PBEsol predicts that the (110) surface of zinc-blende GaP in F-43m (3.9 Å film) has an ionization potential of 5.57 eV. When the (110) surface of GaP (F-43m) is measured, the ionisation energy is 5.98 eV (single crystal, (110) face, 1x1 surface).